Calculated properties

Formula; Case; Theory; Remark; Vacuum level shift relative to the unmodified surface, referenced to the electrostatic potential deep in the slab [eV]
OH-bearing a-SiO2 + 1.4 HF(ads)/nm² in a rearranged geometry; surface area of 1.45 nm² per cell; RPBE//r2SCAN+rVV10; "a rebuilt layer, which a real surface needn't reach; one patch of a glass that a learned potential made"; 0.73